α-Al2O3 (R-3c), interstitial Ru, charge -1, spin 1/2, about C1 symmetry, nucleus: Al with 4 O at 1.78 to 2.00 Å and 1 Ru at 2.28 Å, 2.28 Å from the atom with the most spin by HSE06 (remark: this charge is never the stable one; the isotropic part lacks core polarization) => ²⁷Al Fermi contact coupling A_iso -19.5 MHz, ²⁷Al dipolar hyperfine coupling b (A_∥ = a_iso + 2b) 1.13 MHz
AlN, Zr–Zr defect pair (Zr(Al)–Zr(Al)), charge +1, spin 1/2, about Cs symmetry, nucleus: Al with 4 N at 1.86 to 1.90 Å, 3.15 Å from the atom with the most spin, mean of 2 alike by r2SCAN on HSE06 geometries (remark: the isotropic part lacks core polarization) => ²⁷Al Fermi contact coupling A_iso 13.5 MHz, ²⁷Al dipolar hyperfine coupling b (A_∥ = a_iso + 2b) 0.77 MHz
monoclinic HfO2 (P21/c), Al on Hf's site next to interstitial Cu, charge +3, spin 1/2, about C1 symmetry, nucleus: Al with 6 O at 1.85 to 2.18 Å and 1 Cu at 2.53 Å, part of the defect, 2.96 Å from the atom with the most spin by PBEsol on HSE06 geometries (remark: the isotropic part lacks core polarization) => ²⁷Al Fermi contact coupling A_iso -0.01 MHz, ²⁷Al dipolar hyperfine coupling b (A_∥ = a_iso + 2b) 0.43 MHz
cassiterite (SnO₂), Al–Al defect pair (Al(Sn)–Al(Sn)), charge -1, spin 1/2, about Cs symmetry, nucleus: Al with 6 O at 1.87 to 2.16 Å, part of the defect, 2.16 Å from the atom with the most spin by PBEsol on HSE06 geometries (remark: the isotropic part lacks core polarization) => ²⁷Al Fermi contact coupling A_iso -12.4 MHz, ²⁷Al dipolar hyperfine coupling b (A_∥ = a_iso + 2b) 0.44 MHz